First-principles data

Compound; Symmetry; Theory; Result
Ti2NiSi2; C2/m; DFT (r2SCAN); volume 14 Å³/atom
AlGd2Ge6; C2/m; DFT (r2SCAN); "electrons per atom (filled shells, Ge 4s) 1.3; band centre from the Fermi level (filled shells, Ge 4s) -8.98 eV; electrons per atom (filled shells, Ge 4p) 2.7; band centre from the Fermi level (filled shells, Ge 4p) -3.62 eV"
BaSr2Au6; P6/mmm; DFT (r2SCAN); states at Fermi level with spin-orbit coupling 0.32 per eV per atom
C3Cr4Ni3Sc2; C2/c; DFT (r2SCAN); "mean Bader basin volume (Sc) 9.9 Å³; mean Bader basin volume (Cr) 9.6 Å³; mean Bader basin volume (Ni) 15.6 Å³; mean Bader basin volume (C) 10.7 Å³"
Sc3Pd4; R-3; DFT (r2SCAN); "plasma frequency 3.10 eV; rms Fermi velocity 3.77 ×10⁵ m/s; resistivity times mean free path 20.6 ×10⁻¹⁶ Ω m²; lowest plasma frequency 3.00 eV; highest plasma frequency 3.15 eV; resistivity times mean free path along best axis 20.4 ×10⁻¹⁶ Ω m²"
FeGe2Ti; P4/nmm; DFT (r2SCAN); Curie Weiss temperature 1680 K
AlCuN2Ti4; P-6m2; DFT (r2SCAN); "reflectance (450 nm) 51 %; reflectance (550 nm) 49 %; reflectance (633 nm) 46 %; reflectance (650 nm) 46 %"
AlNi2ScY; Imm2; DFT (r2SCAN); resistivity times mean free path along worst axis 30.8 ×10⁻¹⁶ Ω m²